Computed values

## pristine Cu(100), ordered monolayer of the phosphonic acid C6H7O3P (R-PO(OH)2 → RPO3* + H2, R = phenyl), 2-molecule cell, 4.51 molecules/nm²
BEEF-vdW on rev-vdW-DF2 geometries results
remark: this kind of calculation missed its lab check; such changes were mostly too negative
change in work function after coating (Δφ): 0.10 eV

## amorphous mixed oxide of indium, gallium and zinc in the atomic proportions 5:1:6, In atom (bonded to 5 O at 2.03 to 2.26 Å), quenched, defect-free, sample ID 3
LAK on r2SCAN geometries results
remark: such values missed their lab check, which had only other elements; a learned potential made the glass
quadrupole coupling constant C_Q of ¹¹⁵In: 280 MHz

## monoclinic hafnia in P2_1/c, substitutional fluorine impurity at the oxygen site next to an oxygen vacancy (F(O)–V(O)), ground-state structure at each charge state q
r2SCAN results
remark: the pair may not be bound; its two charges lie on unlike sites or axes; not checked against measurements
charge-state transition level (2+/+) referenced to the VBM: 3.04 eV
dε(+2/+1)/dP, referenced to the VBM: 1 meV/GPa
pressure coefficient of the energy separation from the (+2/+1) level up to the CBM: 5 meV/GPa

## α-quartz SiO2 in P3221, N on O's site next to interstitial Cu, charge +2, spin 1, about C1 symmetry, nucleus: O with 2 Si at 1.66 to 1.67 Å and 1 Cu at 2.21 Å, 3.33 Å from the atom with the most spin
r2SCAN on HSE06 geometries results
remark: in a test radical the isotropic part was over 25% off the all-electron value
¹⁷O hyperfine coupling (A_xx + A_yy + A_zz)/3: -17.4 MHz
oxygen-17 anisotropic hyperfine constant b, defined by A∥ = a + 2b: -5.76 MHz

## hydroxyl-terminated α-Al2O3(0001) at a bridging OH coverage of 15.3 nm⁻², C atom (in C8H8O2Ru; bonded to H, 2 C and Ru; C-C 1.41 to 1.45 Å, C-Ru 2.19 Å; one of 2 alike) of the adsorbed product of the step Ru(chd)(CO)3 → Ru(chd)(CO)2* + CO (chd = 1,3-cyclohexadiene), surface coverage 0.73 nm⁻²
r2SCAN ΔSCF on r2SCAN+rVV10 geometries results
remark: its lab check passed, but had no case like this; the product may have lower forms
E_B(C 1s) (adsorbate-free surface E_vac = 0, calibrated to one experimental line): 289.29 eV

## cyclo[C(CHCH3)CHCHCHCH]_ad + O_ad → cyclo[C(CHCH2)CHCHCHCH]_ad + OH_ad on the (0001) surface of Ru
rev-vdW-DF2 results
remark: not checked against measurements
reaction energy at infinite separation of the adsorbed species: 0.32 eV

## initially bare Si(100), with buckled dimers (p(2×2)), after adsorbing 3.4 Cl per nm², reaction 1/2 Cl2(g) → Cl(surface), 1.18 nm² cell
rev-vdW-DF2//r2SCAN+rVV10 results
remark: r2SCAN+rVV10 missed its lab check on metals
avg. reaction energy, zero to current coverage: -2.60 eV
incremental reaction energy, averaged from 1.7 per nm² up to this coverage: -2.59 eV

## COOH* dissociation to CO2* + H* on Si-terminated PtSi(011) (cell axes ordered b < a < c)
harmonic transition-state theory on r2SCAN+rVV10//rev-vdW-DF2 results
remark: the same calculation in rev-vdW-DF2 missed its lab check on barriers
lg(k_fwd/s⁻¹) at 200 °C: 5.8
lg(k_fwd/s⁻¹) at 300 °C: 6.8
lg(k_fwd/s⁻¹) at 400 °C: 7.5
common logarithm of the rate constant of the back reaction in s⁻¹ per site, at 300 °C and unit coverages: 0.3

## amorphous Si3N4 surface with 4.3 NH2 nm⁻² and 4.3 NH nm⁻², reaction [C8H17O3P]H* + RuO4 → [C8H17O3P]ORuO2(OH)* at a full inhibitor layer of octylphosphonic acid (bound by OctPO3H2 + NH2* → PC8H18O3* + NH3; 4.3 per nm²), less one molecule per cell,, lateral cell area: 1.16 nm²
r2SCAN+rVV10 results
remark: an unconfirmed saddle; one patch of a glass that a learned potential made; the reference layer relaxed to a lower form; the slab has a lower form
r‡(H–O) for the reacting atoms: 1.13 Å
r‡(C–O) for the reacting atoms: 2.51 Å
r‡(C–H) for the reacting atoms: 1.45 Å

## amorphous mixed oxide of indium, gallium and zinc in the atomic proportions 1:1:4, Zn atom (bonded to 4 O at 1.89 to 2.42 Å), quenched, defect-free, sample ID 4
LAK on r2SCAN geometries results
remark: such values missed their lab check; a learned potential made the glass
⁶⁷Zn quadrupolar coupling constant C_Q: 42.6 MHz

## one Ta atom on free-standing monolayer h-BN with a single B vacancy, where it lands, in a periodic sheet of 71 atoms
r2SCAN+rVV10 results
absolute HOMO level on the vacuum scale, atom side: -3.31 eV
E_LUMO − E_vac (atom side): -2.60 eV

## 4H-SiC in P63mc, interstitial N next to interstitial O, 4H polytype, charge +1, Cs symmetry, local vibrational mode: the 4th highest of 5 found about its light atoms
r2SCAN results
remark: may lie within the host's longitudinal optical band
harmonic wavenumber shift Δν for ¹⁵N-for-¹⁴N substitution at the defect's nitrogen atom: -1.2 cm-1